Within r2SCAN, niobium-site calcium (Ca_Nb) in α-NbPd₃ (1 in every 9 substituted) is found to have a DOS within ~0.4 eV of EF of 0.452 states/eV per atom. zinc tungsten sulfide (ZnWS₄) (C2/c) was studied in HSE06, where its calculated band gap Eg equals 0.5 eV. Within PBEsol, the Nb-Mo compound Nb₈Mo (I4/mmm) (remark: without LO-TO splitting) is found to have a highest-frequency Γ mode without LO–TO splitting of 204 1/cm. Within LDA, the Mo-Al compound MoAl₄ (Cm) is found to have a DOS within ~0.4 eV of EF of 0.364 states/eV per atom.